DFT results

1. K4AgAuP2 in C2/m, no. 12: PET-MAD-S 1.6+D3(BJ) (machine-learned potential) modulus of rigidity (Hill average) 13.43 GPa, polycrystalline Young's modulus (Hill) 34.67 GPa, ω_max(Γ) of the simulation cell 304.9 1/cm, E_mix (ref. K2AuP and K2AgP, both Cmcm) -5.432 meV per atom, isotropic Poisson ratio (VRH) 0.291, polycrystalline longitudinal sound velocity 3.357 km s⁻¹
2. Ca6SnPbO2 in Fm-3m: MACE-MPA-0 (machine-learned potential) modulus of rigidity (Hill average) 41.54 GPa, polycrystalline Young's modulus (Hill) 100.2 GPa, ω_max(Γ) of the simulation cell 285.0 1/cm, E_mix (ref. Ca3PbO and Ca3SnO, both Pm-3m) 4.100 meV per atom, isotropic Poisson ratio (VRH) 0.206, polycrystalline longitudinal sound velocity 5.140 km s⁻¹